At the PW91 level, the Be2CaGe2 (100) surface (P4/nmm) (4.0 Å film) (remark: doubtful: it includes the strain energy of another functional's geometry) shows a surface energy of 0.87 J/m2.

At the GGA-PBE level, the In5AlAs6 (010) surface (Cm) (19.1 Å film) (remark: doubtful: it includes the strain energy of another functional's geometry) shows a surface energy of 0.46 J/m2.

According to SevenNet-l3i5 (machine-learned potential), the Cd2CaP2 (11-20) surface (P-3m1) (4.3 Å film) has a surface energy of 0.61 J/m2.

According to BLYP, the AlYO3 (11-20) surface (R-3c) (10.6 Å film) (remark: doubtful: it includes the strain energy of another functional's geometry) has a surface energy of 1.08 J/m2.

At the GGA-PBE level, the LaCaNaI6 (11-20) surface (P312) (7.9 Å film) shows a surface energy of 0.14 J/m2.

At the GGA-PBEsol level, the LiNa2SbO4 (11-20) surface (P-6m2) (5.4 Å film) shows a surface energy of 0.37 J/m2.

At the GGA-PBE level, the Ni2TiBaSb2 (11-20) surface (R3m) (4.3 Å film) (remark: doubtful: it includes the strain energy of another functional's geometry) shows a surface energy of 0.82 J/m2.

At the GGA-PBE level, the CrP (11-20) surface (P63/mmc) (4.5 Å film) (remark: doubtful: it includes the strain energy of another functional's geometry) shows a surface energy of 2.08 J/m2.

According to GGA-PBEsol, the (11-20) surface of CrMnTe2 (R3m) (8.9 Å film) (remark: doubtful: it includes the strain energy of another functional's geometry) has a surface energy of 0.29 J/m2.

At the GGA-PBEsol level, the α-MnTe (11-20) surface (P63/mmc) (8.4 Å film) (remark: not the ground state; doubtful: it includes the strain energy of another functional's geometry) shows a surface energy of 0.68 J/m2.

At the r2SCAN meta-GGA level, the Ni3Te2 (100) surface (P21/m) (12.2 Å film) shows a surface energy of 0.29 J/m2.

At the PET-OMat-S (machine-learned potential) level, the GaInSb2 (11-20) surface (P3m1) (6.8 Å film) shows a surface energy of 0.34 J/m2.

According to GGA-PBE, the (100) surface of PtPd (C2/m) (18.2 Å film) has a surface energy of 1.46 J/m2.

At the SevenNet-l3i5 (machine-learned potential) level, the MoCrCN (11-20) surface (P3m1) (7.0 Å film) shows a surface energy of 2.16 J/m2.

At the r2SCAN meta-GGA level, the (010) surface of TiPtSiGe (Pmc21) (19.6 Å film) (remark: doubtful: it includes the strain energy of another functional's geometry) shows a surface energy of 1.51 J/m2.

According to GGA-PBE, the Rb6PAs (11-20) surface (P-6m2) (12.2 Å film) (remark: doubtful: the cells may differ in a second way, such as a distortion that only some of them made, so their differences needn't come from the stated change) has a surface energy of 0.15 J/m2.

At the GGA-PBE level, the (11-20) surface of Al5P3As2 (R3m) (3.9 Å film) (remark: doubtful: it includes the strain energy of another functional's geometry) shows a surface energy of 0.66 J/m2.

At the GGA-PBEsol level, the VF2 (001) surface (P42/mnm) (4.9 Å film) shows a surface energy of 1.11 J/m2.

At the revPBE level, the Fe2P-type Pd2Si (10-10) surface (16.8 Å film) (remark: doubtful: it includes the strain energy of another functional's geometry) shows a surface energy of 1.37 J/m2.

At the GGA-PBEsol level, the CrB4 (110) surface (Immm) (7.3 Å film) shows a surface energy of 2.69 J/m2.

According to DFT-LDA, the In2NP (11-20) surface (P3m1) (3.8 Å film) (remark: doubtful: it includes the strain energy of another functional's geometry) has a surface energy of 0.56 J/m2.

At the r2SCAN meta-GGA level, the body-centered cubic Li (110) surface (14.6 Å film) shows a surface energy of 0.50 J/m2.

At the MACE-MPA-0 (machine-learned potential) level, the Rh3Si2 (0001) surface (P-3m1) (5.0 Å film) shows a surface energy of 1.81 J/m2.

At the r2SCAN meta-GGA level, the GaSc2N3 (110) surface (I4/mmm) (8.8 Å film) (remark: doubtful: it includes the strain energy of another functional's geometry) shows a surface energy of 1.12 J/m2.